DFT results

- La4PTe2Se (space group P2/m): r2SCAN+rVV10 permittivity at 633 nm (ε1) 2.6, permittivity at 633 nm (ε2) 2.0